Computed values

| formula | case | method | remark | vertical distance above the highest heavy atom of the adsorbate-free surface [Å] |
|---|---|---|---|---|
| bare AlN(10-10) | Cl atom (in Cl3Si; bonded to Si, and to Al of the surface; Cl-Si 2.24 Å, Cl-surface Al 2.34 Å) of the adsorbed product of the step Si2Cl6 → SiCl3* + SiCl3* (SiCl3 = trichlorosilyl), coverage 1.08 per nm² | r²SCAN+rVV10 | the product may have lower forms | 2.2 |
| α-cristobalite SiO₂ (101) with silanol number αOH = 4.9 nm⁻² (single silanols) | C atom (in C5CrO5; bonded to O and Cr; C-O 1.15 Å, C-Cr 1.83 Å) of the adsorbed product of the step Cr(CO)6 → Cr(CO)5* + CO, θ = 0.61 nm⁻² | r²SCAN+rVV10 | the product may have lower forms | 3.4 |
| bare monoclinic ZrO2(-111) | Cl atom (bonded to Ta; Cl-Ta 2.31 Å; one of 2 alike) of intact adsorbed TaCl5, coverage 0.75 per nm² | r²SCAN+rVV10 | - | 2.3 |
| a-InGaZnO₄ functionalized with OH at 6.9 groups/nm² | C atom (in C5H8InO3; bonded to 3 H and C; one of 2 alike) of the adsorbed product of the step O-In(acac)2* + H2O → O-In(OH)(acac)* + Hacac (earlier: In(acac)3 binds at O-H and loses acac as Hacac), θ = 0.86 nm⁻² | r²SCAN+rVV10 | one small patch, and a learned potential made the glass; the surface is metastable, as it has a lower form; the product may have lower forms | 1.5 |
| Ru(0001), with a full layer of H in fcc hollows | O atom (in a molecule with no bond to the surface; bonded to C and Hf; O-C 1.39 Å, O-Hf 1.90 Å) of intact adsorbed Hf(OMe)4, coverage 0.99 per nm² | r²SCAN+rVV10 | - | 5.9 |
| bare MgO(100) | Cl atom (in Cl3Si; bonded to Si; Cl-Si 2.11 Å) of the adsorbed product of the step Si2Cl6 → SiCl3* + SiCl3* (SiCl3 = trichlorosilyl), coverage 0.71 per nm² | r²SCAN+rVV10 | the product may have lower forms | 4.8 |
| bare Mo(110) slab | C atom (bonded to 3 H and N; one of 6 alike) of intact adsorbed HfCp(NMe2)3, θ = 0.89 nm⁻² | r²SCAN+rVV10 | partly dissociated, with a bond stretched by over 18% | 5.1 |
| hydroxylated (1̄11) face of monoclinic-phase HfO₂ bearing 2.3 terminal and 2.3 bridging OH groups per square nanometer | C atom (in C5CrO5; bonded to O and Cr; C-O 1.15 Å, C-Cr 1.84 Å) of the adsorbed product of the step Cr(CO)6 → Cr(CO)5* + CO, θ = 0.76 nm⁻² | r²SCAN+rVV10 | the product may have lower forms | 3.5 |
| bare cubic TaN(100), distorted | N atom (bonded to 2 C and Hf, and to Ta of the surface; N-C 1.47 Å, N-Hf 2.12 Å, N-surface Ta 2.35 Å) of intact adsorbed Hf(NMe2)4, coverage 0.65 per nm² | r²SCAN+rVV10 | the thin slab distorts; the surface is metastable, as it has a lower form | 1.7 |
| fluorinated bixbyite Y2O3(111), with 3.1 bridging F per nm² | C atom (in C5HF6O2; bonded to 3 F and C; C-F 1.33 to 1.38 Å, C-C 1.53 Å) of reacted hexafluoroacetylacetone (enol) (split into C5HF6O2 (on Y) and H (on O)), coverage 0.52 per nm² | r²SCAN+rVV10 | other products may be lower | 1.9 |
| pristine RuAl (110) facet | C atom (bonded to H and 2 C; one of 4 alike) of intact adsorbed MgCp2, θ = 1.00 nm⁻² | r²SCAN+rVV10 | partly dissociated, with a bond stretched by over 18%; at best metastable, as a reacted form is lower | 3.1 |
| bare GaN(10-10) | F atom (bonded to W, and to Ga of the surface; F-W 2.07 Å, F-surface Ga 1.98 Å) of intact adsorbed WF6, coverage 1.01 per nm² | r²SCAN+rVV10 | partly dissociated, with a bond stretched by over 18% | 1.5 |